## CoNiInBi [Pmn21]
PET-OMat-S (machine-learned potential) results
VRH shear modulus G: 37.07 GPa
E$_{VRH}$: 97.94 GPa
VRH Poisson's ratio: 0.321
polycrystalline longitudinal sound velocity: 3.751 km/s
isotropic aggregate V$_S$: 1.925 km/s
θ$_D$ from elastic constants: 243.5 K

## NbAl [P4/mmm, no. 123]
DFT (PBEsol) results
volume per atom: 16.4 Å³ per atom

## CdHgSeS [R3m, no. 160], (1+1) SL
PET-OMAD-S (machine-learned potential) results
highest Γ-point phonon frequency of the simulation cell: 205.8 cm⁻¹

## Zr8TeSe2S [P2/m], 2 + 2 superlattice
DFT (r2SCAN) results
ΔH$_f$: -0.96 eV per atom

## Ru$_3$Ir [P6$_3$/mmc, no. 194]
DFT (PBEsol) results
DOS within ~0.4 eV of E$_F$: 0.828 states/eV per atom

## In$_2$SeSH$_2$ [Pm, no. 6], (2+2) SL
rev-vdW-DF2 results
CBM effective mass: 0.27 m_e

## TiW [Pm$\bar{3}$m, no. 221]
WC results
volume per atom: 15.7 Å³ per atom

## Hf$_4$C$_3$S [Cmmm, no. 65]
DFT (r2SCAN) results
ΔH$_f$: -1.24 eV per atom

## MoCr$_5$AlGa [Pmm2, no. 25], (1+1) SL
DFT (r2SCAN) results
mean separation ⟨d⟩ between aluminum and its 12 closest neighbors: 2.586 angstrom

## Sc$_2$Ir$_4$SnGe [P4/mmm, no. 123], (1+1) SL
DFT (PBEsol) results
ΔH$_f$: -0.69 eV per atom

## Hf2Ti2In2AlGa [Pmm2], 1 + 1 superlattice
DFT (LDA) results
DOS within ~0.4 eV of E$_F$: 0.751 states/eV per atom

## K$_2$CAs$_2$ [C2/m, no. 12]
hybrid DFT (HSE06) results
computed bandgap energy: 1.98 eV

## Ta$_2$Te$_2$Se$_3$S$_3$ [C2, no. 5], (2+2) SL
DFT (r2SCAN) results
DOS within ~0.4 eV of E$_F$: 0.294 states/eV per atom

## MgCoPtSi$_2$ [C2/m, no. 12], (1+1) SL
vdW-DF-C09 results
DOS within ~0.4 eV of E$_F$: 0.500 states/eV per atom

## Bi2TaNbO8 [P-1], 2 + 2 superlattice
DFT (r2SCAN) results
computed bandgap energy: 2.72 eV

## MoWPt$_4$ [Pmmm, no. 47], (1+1) SL
DFT (r2SCAN) results
ΔH$_f$: -0.37 eV per atom

## BaSr$_2$TeSe$_2$ [Cc, no. 9]
DD-RSH-CAM results
computed bandgap energy: 3.10 eV

## Ca$_4$AgAuO$_6$ [C2/m, no. 12], (1+1) SL
SevenNet-l3i5 (machine-learned potential) results
bulk elastic modulus: 80 GPa

## VCr$_2$ [Fd$\bar{3}$m, no. 227]
revTPSS results
reflectance (589 nm): 67.23 %
refractive index n (λ = 589 nm): 4.591
optical constant k at λ = 589 nm: 4.979
refractive index n (λ = 193 nm): 1.006
optical constant k at λ = 193 nm: 2.441

## CuHg2BSe2S2 [C2], 1 + 1 superlattice
hybrid DFT (HSE06) results
energy at which optical absorption first reaches 10 per micrometre: 2.028 eV
reflectance (589 nm): 30.71 %
refractive index n (λ = 589 nm): 3.404
optical constant k at λ = 589 nm: 0.507
refractive index n (λ = 193 nm): 2.269
optical constant k at λ = 193 nm: 1.598

## Zn$_4$S$_2$SeTe [P$\bar{4}$m2, no. 115]
PET-OMat-S (machine-learned potential) results
VRH shear modulus G: 27.06 GPa
E$_{VRH}$: 70.00 GPa
elastic stiffness constant C$_{11}$: 102.9 GPa
elastic stiffness constant C$_{12}$: 22.74 GPa
elastic stiffness constant C$_{13}$: 44.86 GPa
elastic stiffness constant C$_{33}$: 78.23 GPa

## MnPtSe4 [C2/m]
r2SCAN+rVV10 results
volume per atom: 21.2 Å³ per atom

## NaLiB2C2 [P-6m2], 2 + 2 superlattice
mBJ results
harmonic mean of the directional hole effective masses: 1.478 m_e

## ZrTaV4 [F-43m], 1 + 1 superlattice
DFT (PBEsol) results
ΔH$_f$: -0.01 eV per atom

## V$_2$IrRh [Cmmm, no. 65], (1+1) SL
DFT (PBEsol) results
volume per atom: 13.3 Å³ per atom

## MoPt2Pd2 [C2/m]
DFT (r2SCAN) results
ΔH$_f$: -0.21 eV per atom

## Cu2PdAuSn2 [P4/nmm], 2 + 2 superlattice
MACE-MPA-0 (machine-learned potential) results
bulk elastic modulus: 88 GPa

## CsCl-type ScPd
PBEsol+DMFT results
largest lasting magnetic moment of any d shell in the paramagnetic regime: 0.015 μ_B
max. instantaneous d moment: 0.745 μ_B
quasiparticle mass enhancement factor m*/m$_b$: 1.006

## AlSiSb [P3m1, no. 156]
DFT (PBEsol) results
ΔH$_f$: 0.04 eV per atom

## yttrium disilicide [P6/mmm, no. 191]
r2SCAN+D3(BJ)+SOC results
ΔH$_f$: -0.60 eV per atom

## CdSbP [R3m]
RPA@r2SCAN results
remark: doubtful: it includes the strain energy of another functional's geometry
ΔH$_f$: 0.17 eV per atom

## TiTaCu [P4/nmm]
r2SCAN+SOC results
volume per atom: 15.5 Å³ per atom